DFT results

compound, system, theory, remark, result
α-cristobalite SiO2(101) with 4.9 single silanols per nm², "surface O atom (bonded to Si, and to Zr of the adsorbate; 0.3 Å below the adsorbate-free surface's top heavy atom) beside the adsorbed product of the step O-Zr(NMe2)3* + NH3 → O-Zr(NH2)(NMe2)2* + HNMe2 (earlier: Zr(NMe2)4 binds at O-H and loses NMe2 as HNMe2), coverage 0.61 per nm²", HSE06 ΔSCF on r2SCAN+rVV10 geometries, "its lab check passed, but had no case like this; the product may have lower forms", "O 1s BE (vs. E_vac of the adsorbate-free surface, one-point calibration to experiment) 536.27 eV; O 1s core-level shift with respect to the substrate line -1.68 eV"
interstitial O in a-InGaZnO₄ cooled at a rate of 270 K ps⁻¹, "at a site where it rests at charge 0 as a peroxide ion, with O bonded to Zn at 2.00 Å, In at 2.07 Å, Ga at 2.30 Å, and O bonded to Ga at 1.95 Å, In at 2.31 Å, In at 2.56 Å, Fermi level at the conduction band minimum, against ½O2", DD-PBE0, "a learned potential made the glass; not checked against measurements, and a related check on crystals missed; one site in one model; includes a lasting rearrangement of the glass", ΔEf (charge -2) -1.69 eV